Calculations on the gas-phase protolysis Mo(OH)3Cl + H2O → Mo(OH)4 + HCl with r2SCAN-D4//ωB97X-D3(BJ) (remark: the same calculation in ωB97M-V missed its lab check on transition metals' reaction enthalpies) yield a ΔH_rxn at 298 K of 72.0 kJ mol⁻¹.
Calculations on the gas-phase protolysis Si(OCH3)4 + HBr → SiBr(OCH3)3 + CH3OH with ωB97M-V//ωB97X-D3(BJ) yield a ΔH_rxn at 298 K of 17.4 kJ mol⁻¹, a reaction Gibbs energy Δ_rG at 100 °C and 1 bar of 10.2 kJ mol⁻¹, a reaction Gibbs energy Δ_rG at 200 °C and 1 bar of 7.7 kJ mol⁻¹, a reaction Gibbs energy Δ_rG at 300 °C and 1 bar of 5.1 kJ mol⁻¹ and a reaction Gibbs energy Δ_rG at 400 °C and 1 bar of 2.5 kJ mol⁻¹.
Calculations on the homogeneous gas-phase protolytic reaction between SiH3N(CH3)2 and CH3C(O)OH producing SiH3OC(CH3)(O) and HN(CH3)2 with CCSD(T)//ωB97X-D3(BJ) yield a ΔH_rxn at 298 K of -35.5 kJ mol⁻¹.
With PW6B95-D3(BJ)//ωB97X-D3(BJ), we obtain for the vapor-phase conversion of HfCl4 to Hf(N(CH3)2)Cl3 by protonolysis with HN(CH3)2 (byproduct HCl) (remark: the same calculation in ωB97M-V missed its lab check on transition metals' reaction enthalpies) a ΔH_rxn at 298 K of 64.1 kJ mol⁻¹.
With PBE0-D3(BJ)//ωB97X-D3(BJ), we obtain for the gas-phase silylation Ti(CH3)2Cp2 + Si2H6 → Ti(SiH3)(CH3)Cp2 + SiH3CH3 (remark: not checked against measurements) a ΔH_rxn at 298 K of -61.5 kJ mol⁻¹.
Calculations on the gas-phase abstraction MoH2(EtCp)2 + NH2 → MoH(EtCp)2 + NH3 with r2SCAN-D4//ωB97X-D3(BJ) (remark: the same calculation in ωB97M-V missed its lab check on transition metals' reaction enthalpies) yield a ΔH_rxn at 298 K of -150.6 kJ mol⁻¹.
Calculations on the gas-phase abstraction Ru(acac)3 + CH3 → Ru(CH3C(O)CHC(CH2)O)(acac)2 + CH4 (acac: acetylacetonate) with PW6B95-D3(BJ)//ωB97X-D3(BJ) (remark: the same calculation in ωB97M-V missed its lab check on transition metals' reaction enthalpies) yield a ΔH_rxn at 298 K of -60.1 kJ mol⁻¹.
Calculations on the Pt(CH2CHCH2)(N(CH3)2) + SiH3CH2CHCH2 product channel of the gas-phase Pt(CH2CHCH2)2 + SiH3N(CH3)2 reaction with PW6B95-D3(BJ)//ωB97X-D3(BJ) (remark: not checked against measurements) yield a ΔH_rxn at 298 K of 92.0 kJ mol⁻¹.
With PW6B95-D3(BJ)//ωB97X-D3(BJ), we obtain for the gas-phase reaction HfCpCl3 + B(OH)(OSiH3)2 → Hf(OB(OSiH3)2)Cl3 + CpH (second reactant: a molecular model of boron's hydroxyl; surface modeled: silica) (remark: not checked against measurements; the new group bends back onto the metal, which a surface may not allow) a ΔH_rxn at 298 K of 24.7 kJ mol⁻¹.
With r2SCAN-D4//ωB97X-D3(BJ), we obtain for NbF5 + GeH3 → NbF4 + GeH3F (abstraction, gas phase) (remark: the same calculation in ωB97M-V missed its lab check on transition metals' reaction enthalpies) a ΔH_rxn at 298 K of 19.1 kJ mol⁻¹.
Calculations on the gas-phase ligand exchange ScBr3 + SiH2Cl2 → ScHBr2 + SiHBrCl2 with PBE0-D3(BJ)//ωB97X-D3(BJ) (remark: not checked against measurements) yield a ΔH_rxn at 298 K of 134.9 kJ mol⁻¹.
Calculations on the gas-phase oxidative addition Ir(MeCp) + H2S → IrH(MeCp)(SH) with ωB97M-V//ωB97X-D3(BJ) (remark: this method missed its lab check on transition metals' reaction enthalpies; strong spin-orbit coupling is left out) yield a ΔH_rxn at 298 K of -357.8 kJ mol⁻¹, a reaction Gibbs energy Δ_rG at 100 °C and 1 bar of -293.0 kJ mol⁻¹, a reaction Gibbs energy Δ_rG at 200 °C and 1 bar of -275.4 kJ mol⁻¹, a reaction Gibbs energy Δ_rG at 300 °C and 1 bar of -257.9 kJ mol⁻¹ and a reaction Gibbs energy Δ_rG at 400 °C and 1 bar of -240.5 kJ mol⁻¹.